Crystal, Symmetry, Functional, Remark, Formation energy [eV per atom], experiment
Ca4Ta2O9, P6_3/m, PBEsol, -, -3.1, -
TiPdCuIn, F-43m, RPA@r2SCAN, -, -0.4, -
Pb7C3, Imm2, r2SCAN, -, 0.9, -
Sc3Si5, P-62m, MS0, -, -0.5, "Sc3Si5 (AlB2 type, P6/mmm): formation enthalpy = -569 kJ/mol (298 K)"
GaB3N2P2, Imm2, SOGGA, doubtful: it includes the strain energy of another functional's geometry, -0.1, -
NbRuPd, P6_3/mmc, PBEsol, -, -0.2, -
Ba2PBr, R-3m, PBEsol, -, -1.6, -
Tm2In, P6_3/mmc, PET-OMat-S (machine-learned potential), -, -0.4, -
TiHfAu, P4/nmm, r2SCAN, -, -0.3, -
RuIrGa2, P4/mmm, LAK, -, -0.5, -
VMoGe4, C2/m, LDA, doubtful: it includes the strain energy of another functional's geometry, -0.2, -
HgSe, P4_2/mnm, WC, doubtful: it includes the strain energy of another functional's geometry, -0.2, "HgSe (α, F-43m): formation enthalpy = -57.011 kJ/mol (298 K)"
Ti2HfZn, I4/mmm, PET-OMat-S (machine-learned potential), -, -0.1, -
Sr5CdO6, C2/m, r2SCAN, -, -2.7, -
SiBiTe3, P-31m, r2SCAN+rVV10, -, -0.2, -
C40 CrSi2, P6222, LDA, doubtful: it includes the strain energy of another functional's geometry, -0.5, "formation enthalpy = -100.5 kJ/mol (hexagonal, 298 K)"